2H-SiC (#186), [1-100] axis strained uniaxially by -0.8% / r2SCAN / calculated smallest valence-to-conduction band gap at the same k-point: 4.487 eV [experimental value: unstrained SiC (3C, F-43m): smallest direct gap 6.0 eV (298 K)]
Li$_{2}$Ta$_{2}$SeS$_{3}$ (#156), [1-100] axis strained uniaxially by -0.75% / optB88-vdW / calculated energy gap: 0.71 eV
SrMn$_{2}$P$_{2}$ (#69) / PBEsol+SOC / density of electronic states g(E) within roughly 0.4 eV on either side of the Fermi level: 0.715 states/eV per atom / largest atomic spin magnetic moment: 1.419 μ_B / maximum absolute m$_{orb}$ over all atomic sites: 0.021 μ_B
Nb$_{2}$S$_{5}$ (#15) / r2SCAN / ΔE$_{f}$: -0.89 eV/atom
SrBePH (P3m1) / LDA / calculated smallest valence-to-conduction band gap at the same k-point: 2.308 eV
L10 VRh / PET-OMat-S (machine-learned potential) (remark: without LO-TO splitting) / maximum zone-center phonon frequency (no LO-TO splitting): 231 cm^-1
NbMoAl10 (P312) / PET-OMat-S (machine-learned potential) / bulk modulus B: 110 GPa
Cs$_{2}$Sn$_{2}$BrCl$_{5}$ (#8) / PBEsol (remark: without LO-TO splitting) / maximum zone-center phonon frequency (no LO-TO splitting): 247 cm^-1
Pd$_{8}$SnGe (#12) / rev-vdW-DF2 (remark: doubtful: it includes the strain energy of another functional's geometry) / ΔE$_{f}$: -0.18 eV/atom
IrWO4 (I41md) / r2SCAN+SOC / magnetic moment per atom: 0.16 Bohr magnetons per atom
NbW$_{4}$Mo (#2) / LDA / density of electronic states g(E) within roughly 0.4 eV on either side of the Fermi level: 0.445 states/eV per atom
HgZn$_{4}$S$_{5}$ (#82) / SevenNet-0 (machine-learned potential) / bulk modulus B: 65 GPa
RuPtO$_{4}$ (#65), at a pressure of 6 GPa / PBEsol+DMFT / calculated energy gap: 0.00 eV
TlNaCu$_{2}$Se$_{2}$ (#164) / WC (remark: doubtful: the gap is so narrow that the bands may be inverted) / CBM effective mass: 0.05 m_e
CaAg$_{2}$ (#74), (010) biaxial strain, ε = -3% / r2SCAN / lowest q = 0 optical phonon frequency ν$_{opt}$ (minus sign if imaginary): 48.89 cm^-1
Ti$_{3}$WAl$_{4}$ (#12) / PET-OMAD-S (machine-learned potential) / cell volume per atom: 15.4 Å³/atom